DFT results

[HSE06+BSE] rhombohedral LaAlO3 (R-3c), +3% shear strain between [0001] and [11-20]: reflectivity at 589 nm = 13.42 %, n at 589 nm = 2.156 [observed: unstrained LaAlO3 (R-3c): refractive index 2 (single crystal, at 611 nm)]
[r2SCAN] Ag8Al (C2/m, monoclinic): reflectivity at 589 nm = 91.47 %, n at 589 nm = 0.386, optical extinction coefficient at a wavelength of 589 nm = 4.024, n at 193 nm = 1.021, optical extinction coefficient at a wavelength of 193 nm = 1.338
[MS-B86bl] CdPbSeTe (P4/nmm, tetragonal), at 3 GPa (remark: doubtful): reflectivity at 589 nm = 55.54 %, n at 589 nm = 4.968, optical extinction coefficient at a wavelength of 589 nm = 3.014
[r2SCAN] InAl2NAsP (Pm, monoclinic): reflectivity at 589 nm = 25.80 %, n at 589 nm = 3.042, optical extinction coefficient at a wavelength of 589 nm = 0.250, n at 193 nm = 1.820, optical extinction coefficient at a wavelength of 193 nm = 2.356
[r2SCAN] IrRh6In (P4/mmm): reflectivity at 589 nm = 77.16 %, n at 589 nm = 2.501, n at 193 nm = 0.952, optical extinction coefficient at a wavelength of 193 nm = 1.930
[PBEsol] ScHfGa4 (F-43m, cubic), constrained to the ScHfAl4 lattice: reflectivity at 589 nm = 62.86 %, n at 589 nm = 4.616, optical extinction coefficient at a wavelength of 589 nm = 4.263, n at 193 nm = 0.978, optical extinction coefficient at a wavelength of 193 nm = 2.787
[r2SCAN] Ir4NiCu (P3m1, trigonal): reflectivity at 589 nm = 67.98 %, n at 589 nm = 3.205, optical extinction coefficient at a wavelength of 589 nm = 4.728, n at 193 nm = 1.081, optical extinction coefficient at a wavelength of 193 nm = 1.899
[WC] Zr2Ta3Cr (R-3m), +1.2% uniaxial strain along [1-100]: reflectivity at 589 nm = 62.17 %, n at 589 nm = 3.953, optical extinction coefficient at a wavelength of 589 nm = 4.156, n at 193 nm = 1.271, optical extinction coefficient at a wavelength of 193 nm = 2.661
[r2SCAN] Pb3Au2Zn2P4 (P-3m1), +1.2% shear strain between [11-20] and [0001]: reflectivity at 589 nm = 53.20 %, n at 589 nm = 4.420, optical extinction coefficient at a wavelength of 589 nm = 2.898, n at 193 nm = 1.093, optical extinction coefficient at a wavelength of 193 nm = 2.062
[r2SCAN] Cu4Se3 (I41/amd, tetragonal): reflectivity at 589 nm = 25.38 %, n at 589 nm = 1.857, optical extinction coefficient at a wavelength of 589 nm = 1.339, n at 193 nm = 1.782, optical extinction coefficient at a wavelength of 193 nm = 1.291
[OFR2] CaCu4SbAs (Cmmm, orthorhombic): reflectivity at 589 nm = 53.37 %, n at 589 nm = 3.157, optical extinction coefficient at a wavelength of 589 nm = 3.131, n at 193 nm = 1.455, optical extinction coefficient at a wavelength of 193 nm = 2.007
[TM] 1T-PdSe2: reflectivity at 589 nm = 70.69 %, n at 589 nm = 2.700, optical extinction coefficient at a wavelength of 589 nm = 4.812, n at 193 nm = 1.680, optical extinction coefficient at a wavelength of 193 nm = 0.935
[LDA] GeTe (Pm-3m, cubic): reflectivity at 589 nm = 74.99 %, n at 589 nm = 2.242, optical extinction coefficient at a wavelength of 589 nm = 5.035, n at 193 nm = 0.658, optical extinction coefficient at a wavelength of 193 nm = 2.252 [observed: GeTe (R3m): refractive index 6 (polycrystal, 298 K, zero-frequency limit, electronic part only)]
[r²SCAN+rVV10] TiSe5 (Cmcm, orthorhombic): reflectivity at 589 nm = 47.80 %, n at 589 nm = 2.515, optical extinction coefficient at a wavelength of 589 nm = 2.630, n at 193 nm = 1.093, optical extinction coefficient at a wavelength of 193 nm = 1.450
[r2SCAN] LiMnSbO (Pmma, orthorhombic), constrained to the LiMnAsO lattice: reflectivity at 589 nm = 49.79 %, n at 589 nm = 3.408, optical extinction coefficient at a wavelength of 589 nm = 2.779, n at 193 nm = 1.433, optical extinction coefficient at a wavelength of 193 nm = 1.282
[r²SCAN+D3(BJ)] CaSn2Zn3O6 (P4mm): reflectivity at 589 nm = 18.60 %, n at 589 nm = 2.485, optical extinction coefficient at a wavelength of 589 nm = 0.260, n at 193 nm = 1.646, optical extinction coefficient at a wavelength of 193 nm = 1.191
[HSE06+BSE] PbSnO3 (R3c, rhombohedral): reflectivity at 589 nm = 18.91 %, n at 589 nm = 2.539
[TM] Ge5C3 (P-4m2, tetragonal): reflectivity at 589 nm = 33.75 %, n at 589 nm = 3.147, optical extinction coefficient at a wavelength of 589 nm = 1.343, n at 193 nm = 1.246, optical extinction coefficient at a wavelength of 193 nm = 2.776
[LDA] Ta3Mo5 (R32, rhombohedral): reflectivity at 589 nm = 62.77 %, n at 589 nm = 3.352, optical extinction coefficient at a wavelength of 589 nm = 4.131, n at 193 nm = 1.220, optical extinction coefficient at a wavelength of 193 nm = 2.874
[rev-vdW-DF2] TiSnPtSe6 (P3m1), +2% uniaxial strain along [1-100]: reflectivity at 589 nm = 46.61 %, n at 589 nm = 3.482, optical extinction coefficient at a wavelength of 589 nm = 2.449, n at 193 nm = 1.378, optical extinction coefficient at a wavelength of 193 nm = 2.143
[r2SCAN] Al4GaN4As (I-4m2, tetragonal): reflectivity at 589 nm = 7.126 %, n at 589 nm = 1.678, optical extinction coefficient at a wavelength of 589 nm = 0.234, n at 193 nm = 2.629, optical extinction coefficient at a wavelength of 193 nm = 1.758
[GW (G0W0@r²SCAN)] Ge5S2SeTe2 (I4mm, tetragonal): reflectivity at 589 nm = 61.71 %, n at 589 nm = 4.218, optical extinction coefficient at a wavelength of 589 nm = 4.104, n at 193 nm = 1.134, optical extinction coefficient at a wavelength of 193 nm = 2.135
[r2SCAN] Mg4CuGa (I422, tetragonal), at 2 GPa: reflectivity at 589 nm = 79.20 %, n at 589 nm = 1.721, optical extinction coefficient at a wavelength of 589 nm = 5.069, n at 193 nm = 0.364, optical extinction coefficient at a wavelength of 193 nm = 1.714
[r2SCAN] CoPtO3 (Cmmm): reflectivity at 589 nm = 38.08 %, n at 589 nm = 3.484, optical extinction coefficient at a wavelength of 589 nm = 1.549, n at 193 nm = 1.825, optical extinction coefficient at a wavelength of 193 nm = 1.548